{"formula": "Si(100)-(2×1):H,OH (one of each per dimer, OH at the same end of every dimer in a row)", "case": "band of the rock of CH3 bonded to N (mixed with the rock of CH3 bonded to C; the lower in wavenumber of 2 such; 4 modes per cell) at the reacting site after the step O-H* + Hf(NEtMe)4 → O-Hf(NEtMe)3* + HNEtMe, lateral cell size 1.2 nm²", "xc": "r²SCAN+rVV10", "remark": "not checked against measurements; this method's intensities are noisy on Si and Ge, and weak ones by twofold or more; the product may have lower forms", "infrared intensity (per cell, field normal to the surface) [km/mol]": 2.1}
{"formula": "bare Ir(111)", "case": "Hf atom (bonded to 4 Cl, and to 2 Ir of the surface) of intact adsorbed HfCl4, coverage 0.98 per nm²", "xc": "r²SCAN on r²SCAN+rVV10 geometries", "Bader charge of Hf (ground state) [e]": 2.15, "Bader charge of Hf (with the core hole, counting its charge) [e]": 1.95, "adsorbate's gain of Bader electrons with the core hole (which overstates the charge transfer)": 1.00}